Simulation summary

[transition-state theory on r2SCAN+rVV10] pristine (100) surface of TiN, reaction [C2H3O2]* + Mo(CO)6 → [C2H3O2]Mo(CO)5* + CO at a full inhibitor layer of acetic acid (bound by AcOH → C2H3O2* + ½ H2; 5.6 per nm²), less one molecule per cell,, cell footprint 1.78 nm², gas pressure set to 10 Pa (remark: not checked against measurements; an upper limit; other bonds change too; with estimated vibrations): log10 of the reverse rate constant in s⁻¹ (250 °C) = 10.2